DFT results

According to r2SCAN, an O atom (bonded to 1 In, 1 Ga and 1 Zn; 2.83 Å from the defect) at interstitial H (charge -1; as H on metal; nearest metals In at 1.7 Å, In at 3.0 Å, Ga at 3.2 Å, In at 3.3 Å and Zn at 3.6 Å) in low-density a-InGaZnO₄ (ρ = 4.75 g/cm³) (remark: not checked against measurements; a learned potential made the glass; usually not the lowest form at this charge; without the cell's charged background, about 0.2 eV higher per unit of positive charge; with the core hole its sign may differ) has an initial-state O 1s core-level binding energy shift relative to the O average in the defect-free film of 0.11 eV and a ΔEB(O 1s, initial state) with respect to the same site in the defect-free cell of -0.04 eV. At the transition-state theory on r2SCAN+rVV10 level, the etch step *Ir + *Cl → IrCl(g) (the Ir is an adatom, and takes Cl from the terrace) on Ir(111) with 1.0 Cl per nm² on its terrace (1.02 nm² cell) (remark: not checked against measurements; the products lie above the transition state; the saddle may be that of another motion) shows a log10(k/s⁻¹) for barrier crossing at 25 °C of 10.0, a log10(k/s⁻¹) for barrier crossing at 250 °C of 11.2 and a log10(k/s⁻¹) for barrier crossing at 600 °C of 11.8. According to transition-state theory on HSE06-D3(BJ)//r2SCAN+rVV10 with a CCSD(T) cluster correction, the etch step (*Si)2Si(OH)2 + H2O(g) → (*Si)Si(OH)3 + *SiH (H2O breaking the Si-Si back bond; once the site has reacted with 1 H2O) on Si(111), with one H on each top Si atom (1.15 nm² cell) (remark: r2SCAN+rVV10 missed its lab check on barriers) has a log10 of the rate of passage through the TS in s⁻¹ per free site from the gas-phase reactant at 1 Torr and 25 °C of -16.5, a log10 of the rate of passage through the TS in s⁻¹ per free site from the gas-phase reactant at 1 Torr and 250 °C of -8.9, a log10 of the rate of passage through the TS in s⁻¹ per free site from the gas-phase reactant at 1 Torr and 600 °C of -4.7, a log₁₀ of the surface reaction rate constant k (s⁻¹) from the adsorbed state at 25 °C of -12.3, a log₁₀ of the surface reaction rate constant k (s⁻¹) from the adsorbed state at 250 °C of -2.2 and a log₁₀ of the surface reaction rate constant k (s⁻¹) from the adsorbed state at 600 °C of 3.1. According to r2SCAN+rVV10, SiF4 adsorbed on fluorinated monoclinic HfO2(001), with 7.6 bridging F per nm² (coverage 0.95 per nm², intact) (remark: one of several forms of this termination; the surface is metastable, as it has a lower form; at best metastable, as a reacted form is lower in r2SCAN+rVV10) has a Bader net charge on the adsorbed molecule or its fragments of 0.03 e and a shift in the local vacuum level above the surface upon adsorption of 0.58 eV. At the harmonic transition-state theory on rev-vdW-DF2 level, SiH₂Cl₂* → SiH₂Cl* + Cl* on Mo(110) (remark: this method missed its lab check on barriers; it probably has a faster way to split) shows a log10(kf/s⁻¹) at 200 °C of 12.6, a log10(kf/s⁻¹) at 300 °C of 12.6, a log10(kf/s⁻¹) at 400 °C of 12.6, a 300 °C reverse rate constant per site at unit coverages, log10(k/s⁻¹) of 3.8 and a log10 γ at 300 °C, γ = reaction probability per gas-surface collision of 0.0. At the PBE0-D3(BJ) on r2SCAN+rVV10 geometries level, the reaction Si-O + HCl → Si-Cl + H-O of one molecule with one Si-O bond in SiO₂ (amorphous) (scission of a representative 1.62 Å bond, with 4 O around the attacked silicon and 2 Si subtending 142° at the leaving oxygen) (remark: the same calculation in r2SCAN+rVV10 missed its lab check on reaction energies; a learned potential made the glass) shows an energy change on reaction, starting from the free gas and the gas-free glass (negative when favoured) of 1.26 eV. At the HSE06 ΔSCF on r2SCAN+rVV10 geometries level, a C atom (bonded to 2 H, C and Ga; one of 3 alike) of intact adsorbed GaEt3 on a-Si₃N₄ with 4.3 NH₂/nm² and 4.3 NH/nm² (0.86 nm⁻² coverage) (remark: not checked against measurements; one small patch, and a learned potential made the glass; the surface is metastable, as it has a lower form) shows a core-level C 1s binding-energy shift (relative to C bonded to 2 H, C and Ga in gaseous GaEt3) of -2.17 eV. At the r2SCAN + a Boltzmann size-effect model level, Ru2Si [Pnma] ((001) top surface, current in that plane and perpendicular to [010], single crystal with fully diffuse surfaces) (remark: not checked against measurements; its bulk resistivity comes from a calculation that missed its lab check) shows a 295 K resistivity of a 5 nm-thick film of 68.3 micro-ohm cm, a 295 K resistivity of a 10 nm-thick film of 62.6 micro-ohm cm and a 295 K resistivity of a 20 nm-thick film of 59.8 micro-ohm cm. At the ωB97X-D3(BJ) level, gaseous NbOBr⁺ (doublet, cation of: bromooxoniobium) shows an internuclear separation R(Nb–O) of 1.641 angstrom, an internuclear separation R(Nb–Br) of 2.358 angstrom and an angle Br-Nb-O of 110 °. At the r2SCAN+rVV10 level, O₂/H(1 ML, fcc)/Ru(0001) (coverage 0.99 × 10¹⁴ cm⁻², molecular state) (remark: at best metastable, as a reacted form is lower in r2SCAN+rVV10; a bond of the surface opens) shows a shortest O_ads–Ru_surf bond distance of 2.02 angstrom and a maximum adsorption-induced O–O bond length change of 0.193 angstrom. According to r2SCAN ΔSCF on r2SCAN+rVV10 geometries, a surface Cu atom (bonded to 9 Cu, and to F of the adsorbate; 0.1 Å above the adsorbate-free surface's top heavy atom; one of 2 alike) beside intact adsorbed AlF3 on clean Cu(111) surface (1.14 nm⁻² coverage) (remark: its lab check passed, but had no case like this) has a Cu 2p3/2 binding energy (referenced to the Fermi level, calibrated to one measured line) of 932.49 eV, a Cu 2p3/2 binding energy shift relative to the substrate peak of -0.31 eV, an initial-state Cu 2p3/2 chemical shift referenced to the substrate signal of -0.35 eV and a final-state (screening) contribution to the Cu 2p3/2 binding energy shift from the substrate line of 0.04 eV. At the r2SCAN level, Pbcn-phase HfO₂ with Dy substituting 6.25% of the cations, compensated by O vacancies at 1.56% of O sites (cell and ions relaxed to zero stress, single Hf₃₀Dy₂O₆₃ SQS cell) (remark: not checked against measurements) shows an energy relative to the polar o-phase (Pca2_1) of 49.0 meV per formula unit.